Computed values

formula & system & theory & remark & result \\
\hline
methylated amorphous SiO2 (a model of SiOCH), with 2.8 Si-CH3 and 1.4 OH per nm², carrying the product of O-H* + MoF6 → O-MoF5* + HF & reaction MoF5* + H2 → MoHF4* + HF, 1.45 nm² cell, gas at 10 Pa & transition-state theory on optB88-vdW//r2SCAN+rVV10 & not checked against measurements; one patch of a glass that a learned potential made; the slab may have a lower form & Arrhenius activation energy of the reaction from the adsorbed state at 250 °C 1.70 eV; log10 of the first-order rate constant for reaction of the adsorbed species, in s⁻¹, at 250 °C -6.8; log10(k$_{rev}$/s⁻¹) at 250 °C 7.3; E$_a$,des of the gaseous product at 250 °C (Arrhenius) 0.45 eV; decadic logarithm of the rate constant for release of the gaseous product from the surface in s⁻¹ at 250 °C 11.5; log10 of the reaction probability per surface collision at 250 °C -18.6 \\
Pca2_1 Hf$_{0.5}$Zr$_{0.5}$O$_2$ (100) slab in vacuum (8 cation layers) & clean slab, c as the polar axis, Hf layers alternating with Zr layers & r2SCAN+rVV10 & not checked against measurements & mean bond length of oxygen with 2 cation neighbours on the negatively polarised face 2.02 Å; mean net atomic charge from Bader analysis for oxygen bonded to 2 cations on the face at the negative end of the polarisation -1.27 e; mean bond length of oxygen with 3 cation neighbours on the negatively polarised face 2.08 Å; mean net atomic charge from Bader analysis for oxygen bonded to 3 cations on the face at the negative end of the polarisation -1.31 e; mean bond length of oxygen with 4 cation neighbours on the negatively polarised face 2.23 Å; mean net atomic charge from Bader analysis for oxygen bonded to 4 cations on the face at the negative end of the polarisation -1.35 e \\
amorphous phase of Al$_2$SiO$_5$ & one H2 molecule, diffusion bottleneck of a single cell, in an Al5Si1O6 ring, centered 1.75 Å from the closest atom of the guest-free glass, closest contact d(H–O) = 1.90 Å & transition-state theory on r2SCAN+rVV10 & not checked against measurements; a learned potential made the glass; uncertain by an order of magnitude or more; a real film may be far more permeable & base-10 logarithm of the gas permeability of that cell in mol/(m·s·Pa) at 25 °C in the dilute limit -37.2; base-10 logarithm of the gas permeability of that cell in mol/(m·s·Pa) at 200 °C in the dilute limit -28.3; base-10 logarithm of the gas permeability of that cell in mol/(m·s·Pa) at 400 °C in the dilute limit -23.8; base-10 logarithm of the gas permeability of that cell in mol/(m·s·Pa) at 900 °C in the dilute limit -19.2 \\
AlHCl2* dissociation to AlCl2* + H* on the NiAl(110) surface exposing both Al and Ni & - & rev-vdW-DF2 & - & breaking Al-H bond distance at the TS 2.46 Å; imaginary frequency of the transition state (magnitude, rigid slab) 266 cm⁻¹; net Bader charge on the adsorbate in the activated complex -0.07 e; ZPE difference between transition state and initial state -0.05 eV \\
gaseous AlBr3(CO) & name: tribromo(carbonyl)aluminium & ωB97M-V//ωB97X-D3(BJ) & - & carbon 2p content of the orbital containing the added electron in the relaxed negative ion 54 %; oxygen 2p content of the orbital containing the added electron in the relaxed negative ion 27 %; bromine 4p content of the orbital containing the added electron in the relaxed negative ion 7 %; weight of the relaxed anion's excess-electron orbital outside the span of the occupied free-atom shells 6 %; r$_{rms}$ (added-electron orbital, anion at its optimized geometry) 1.7 Å \\
amorphous In-Ga-Zn oxide (In:Ga:Zn = 5:1:3) & H atom (neighbours In at 1.86 Å (which has 4 O), In at 2.08 Å (5 O); nearest O at 2.81 and 2.92 Å) at an O vacancy holding two H (charge 0; as two H on metals; the missing O was bonded to 3 In and 1 Zn; nearest metals In at 1.9 Å, In at 2.5 Å, In at 2.5 Å, Zn at 2.6 Å and In at 3.6 Å) & LAK on r2SCAN geometries & such values missed their lab check, which had only other elements; a learned potential made the glass & C_Q(²H) 0.060 MHz; electric-field-gradient (EFG) asymmetry η 0.09 \\
gaseous ZrOI & name: iodooxozirconium & binary-encounter-Bethe (BEB) theory on Hartree-Fock orbitals with an ωB97M-V threshold & not checked against measurements; Hartree-Fock's electronic state may differ from DFT's & maximum total electron-impact ionization cross section 11.8 Å²; energy of the electron-impact ionisation cross-section maximum 60 eV \\
amorphous 2:1:2 indium-gallium-zinc oxide & O atom (bonded to 1 Ga and 3 Zn; 3.11 Å from the defect) at interstitial H (charge +1; as a hydroxyl; nearest metals Ga at 2.4 Å, In at 2.4 Å, In at 2.7 Å, Zn at 2.8 Å and Zn at 3.0 Å) & LAK on r2SCAN geometries & such values missed their lab check; a learned potential made the glass & C_Q (e²qQ/h) of ¹⁷O 1.55 MHz \\
(001) rs-SrO/rs-BaO SL & 3 and 1 cation planes in turn, stress-free, space group P4/mmm, pseudocubic axes a ≤ b, single domain at 0 K and fixed strain & r2SCAN+rVV10 with PBEsol's Born charges and ε∞ & not checked against measurements; functionals disagree over twofold along one direction & directionally averaged static relative permittivity ε$_r$ 29.5; out-of-plane static relative permittivity 40.9; static dielectric constant along a 23.8; b-axis static k value 23.8; static ε$_r$ along c 40.9 \\
polar orthorhombic (Pca21) Hf$_{0.5}$Zr$_{0.5}$O$_2$ with Be on 3.12% of the cation sites and compensating vacancies on 1.56% of the O sites & fully relaxed, one Zr$_{16}$Hf$_{15}$BeO$_{63}$ SQS, uniform switching through the tetragonal P4_2/nmc structure & PBEsol & not checked against measurements & polarization reversal barrier 38.6 meV per formula unit; energy difference between the reversed and initial states at fixed dopant positions 15.9 meV per formula unit; P$_s$ along c (ΔP/2) 47.6 μC/cm² \\
bare (0001) face of ruthenium & pentakis(dimethylamido)tantalum adsorbed on a full inhibitor layer of acetylacetone (enol) (bound by Hacac → C5H7O2* + ½ H2; 2.5 per nm²), lateral cell area: 1.57 nm² & r2SCAN+rVV10 & not checked against measurements & adsorption energy for molecular (undissociated) adsorption, negative if favorable -1.07 eV \\
reaction TiBr$_3$(g) + e⁻ → TiBr$_2$(g) + Br⁻(g) & - & ωB97M-V//ωB97X-D3(BJ) & not checked against measurements & thermochemical threshold at 0 K 0.32 eV \\